First-principles data

HSE06 on r2SCAN geometries gives an O atom (bonded to 4 Zn; 2.75 Å from the defect) at an O vacancy (charge +2; the missing O was bonded to 4 Zn; nearest metals Zn at 2.3 Å, Zn at 2.7 Å, Zn at 2.8 Å, Zn at 3.4 Å and Zn at 3.7 Å) in amorphous Ga-Zn-O with Ga:Zn = 1:5 (remark: such values missed their lab check; a learned potential made the glass) a ¹⁷O quadrupolar coupling constant C_Q of 2.28 MHz. transition-state theory on optB88-vdW//r2SCAN+rVV10 predicts that the reaction [C5H9O2]* + HfCp(NMe2)3 → NMe2* + [C5H9O2]Hf(C5H5)(NMe2)2* (HfCp(NMe2)3 = (cyclopentadienyl)tris(dimethylamido)hafnium) at a full inhibitor layer of pivalic acid (bound by tBuCOOH + OH* → C5H9O2* + H2O; 3.3 per nm²), less one molecule per cell, on amorphous HfO2 with 6.7 OH/nm² (1.19 nm² cell, gas at 10 Pa) (remark: not checked against measurements; a product has no bond to the surface, and might desorb; an unconfirmed saddle; one patch of a glass that a learned potential made; with estimated vibrations) has a log10 of the site-normalized net reaction rate in s⁻¹ at 150 °C, with competing channels neglected of -15.0, a log10 of the site-normalized net reaction rate in s⁻¹ at 250 °C, with competing channels neglected of -12.8 and a log10 of the site-normalized net reaction rate in s⁻¹ at 350 °C, with competing channels neglected of -11.7. HSE06-D3(BJ)//r2SCAN+rVV10 gives the reaction N-H* + SiHCl3 → N-SiCl3* + H2 (first ligand exchange) on (0001)-oriented beta-Si3N4 with surface concentrations of 6.0 NH2/nm2 and 6.0 NH/nm2 (1.50 nm² cell) a computed thin-slab band gap including surface states before the reaction of 4.14 eV, a highest occupied level of the slab relative to the vacuum level before the reaction of -4.87 eV, a slab ε_LUMO referenced to the vacuum level (before reaction) of -0.73 eV, a computed energy gap of the reacted thin slab including surface states once any gaseous product has left of 4.44 eV, a position of the slab's highest filled level on the vacuum scale following the reaction and release of any volatile product of -5.50 eV and an energy of the slab's lowest unoccupied state relative to the vacuum level after reaction and removal of any gas-phase product of -1.06 eV. RPBE + defect scattering theory predicts that As on Ru's site in Ru (P63/mmc) has a Tr(Δρ_0)/(3c) (c → 0) of 8.48 μΩ cm per at.%. ωB97M-V//ωB97X-D3(BJ) gives the dipolar dissociation (DD) channel e⁻ + Re(O)H → H⁻ + [ReO]⁺ + e⁻ (gas phase) (remark: not checked against measurements; a ground state's spin is unsure) a thermodynamic energy threshold E_thr at 0 K of 11.11 eV. hybrid DFT (HSE06) predicts that Al on Si's site next to B on Si's site in diamond cubic Si (Fd-3m) (charge -1, spin 1/2, about C3v symmetry, nucleus: B with 3 Si at 2.04 Å and 1 Al at 2.28 Å, part of the defect and with the most spin) (remark: probably depends on the cell's size; in a test radical the isotropic part was over 25% off the all-electron value) has an a_iso(¹¹B) of 17.6 MHz and a ¹¹B anisotropic hyperfine constant b (A∥ = a + 2b) of 15.5 MHz. DFT (PBEsol) gives yttrium-doped Hf0.5Zr0.5O2 in the polar Pca2_1 phase, Y on 6.25% of cation sites with compensating V_O on 1.56% of O sites ((001) film at 0% biaxial strain, one quasi-random Hf15Zr15Y2O63 cell, single domain, axis 1 the long one and 3 along the polarization as counted from fluorite) (remark: not checked against measurements) a C11 of 360 GPa, a C22 of 372 GPa, a C33 of 367 GPa, a C23 of 126 GPa, a C13 of 116 GPa and a C12 of 146 GPa. LAK + a wind-force scattering model gives the jump of one solute Ir atom into a neighboring Cu vacancy in Cu (Fm-3m) (2.53 Å jump with fractional vector 0, 0.5, 0.5) (remark: the same calculation in r2SCAN missed its lab check) an electromigration wind-force coefficient K, Z*_wind × ρ, with j parallel to the jump vector (negative = force in the direction of electron flow) of -513 micro-ohm cm. r2SCAN + dilute-defect thermodynamics gives a W-on-Si antisite defect in pentatungsten trisilicide (I4/mcm, #140) (the 4a Si site) (remark: not checked against measurements) an effective energy of formation of the defect at low temperature, stoichiometric crystal of 1.59 eV. ωB97X-D3(BJ) predicts that gaseous VEtCl3⁻ (triplet, anion of: trichloro(ethyl)vanadium) has a ZPE correction of 1.837 eV. HSE06 on r2SCAN geometries predicts that an In atom (bonded to 7 O; to 6 O without the defect; 2.79 Å from the defect) at interstitial H (charge -1; as a hydroxyl; nearest metals In at 2.4 Å, In at 2.5 Å, In at 2.6 Å, In at 2.8 Å and In at 3.1 Å) in amorphous In2O3 (remark: such values missed their lab check, which had only other elements; a learned potential made the glass; the structure isn't a minimum in HSE06; metals trap two of the electrons, and in HSE06 such forms are almost never as stable as charge +1; includes a lasting rearrangement of the glass; the sign means little, as η is near 1) has a C_Q (e²qQ/h) of ¹¹⁵In of 105 MHz. optB86b-vdW on r2SCAN geometries gives Ru solute in hafnium nitride (Fm-3m, #225) (rich limits set by the pure elements or spontaneous vacancies, ignoring other compounds) (remark: the same calculation in r2SCAN missed its lab check) an equilibrium E_a for N-vacancy-assisted diffusion from the ground-state site, Hf-rich of 3.10 eV and an equilibrium activation energy Q for diffusion via N vacancies in the N-rich limit, measured from its lowest-energy site of 7.96 eV. rev-vdW-DF2 gives HfCp(NMe2)3 adsorbed on bare RuO2(110) (coverage 0.85 per nm², intact) (remark: at best metastable, as a reacted form is lower in r2SCAN+rVV10) a length of the shortest adsorbate-to-surface Hf-O bond of 2.20 angstrom. transition-state theory on r2SCAN+rVV10 predicts that the reaction GeH4 → GeH3* + H* on clean Ge(100)-p(2×2) with buckled dimers (1.28 nm² cell, gas at 10 Pa) (remark: this method missed its lab check on sticking probabilities; a lower path may exist) has an Arrhenius activation energy for reaction from the adsorbed state (250 °C) of 0.57 eV, a log10 of the prefactor of the reaction from the adsorbed state in s⁻¹ at 250 °C of 12.2, a log10 of the rate constant from the adsorbed state in s⁻¹ at 250 °C of 6.6, a log10 of the back-reaction rate constant in s⁻¹ at 250 °C of -3.5 and a log10 of the gross forward rate per site in s⁻¹ at 250 °C, not corrected for the reverse reaction of -0.4. HSE06 + transition-state theory with r2SCAN prefactors gives H interstitial in amorphous Ga-Zn-O (Ga:Zn = 1:1) (162-atom sample no. 5) (remark: a learned potential made the glass; the activation energy is too high, to judge by measurements) a log₁₀ D_eff (cm² s⁻¹) at 100 °C, accounting for trapping in charge state -1, with the Fermi level at the conduction-band minimum of -15.4, a log₁₀ D_eff (cm² s⁻¹) at 200 °C, accounting for trapping in charge state -1, with the Fermi level at the conduction-band minimum of -12.6, a log₁₀ D_eff (cm² s⁻¹) at 300 °C, accounting for trapping in charge state -1, with the Fermi level at the conduction-band minimum of -10.8 and a log₁₀ D_eff (cm² s⁻¹) at 400 °C, accounting for trapping in charge state -1, with the Fermi level at the conduction-band minimum of -9.5. dielectric-dependent range-separated hybrid r2SCAN predicts that Zr substituting for W in free-standing monolayer 2H-WS2 (remark: such values missed their lab check) has a charge-state transition level (0/-) referenced to the VBM of 1.13 eV, a charge-state transition level (0/-) under the CBM of 1.80 eV, a (0/-1) transition level referenced to vacuum of -5.30 eV, a charge-state transition level (-/2-) referenced to the VBM of 2.19 eV, a charge-state transition level (-/2-) under the CBM of 0.74 eV and a (-1/-2) transition level referenced to vacuum of -4.25 eV.